{"compound": "cobalt aluminum silicide (Co2AlSi2)", "space_group": "P-3m1, #164", "system": "(0001) plane strained biaxially by -1%", "method": "r2SCAN meta-GGA", "density of states within about 0.2 eV of the Fermi level [states/eV per atom]": 0.272, "energy relative to the unstrained cell [meV/atom]": 3.066, "mean in-plane stress, positive in tension [GPa]": -4.043}
{"compound": "hafnium titanium vanadium sulfide (HfTiVS6)", "space_group": "P312, #149", "method": "r²SCAN+D3(BJ)", "remark": "doubtful", "density of states within about 0.2 eV of the Fermi level [states/eV per atom]": 0.351}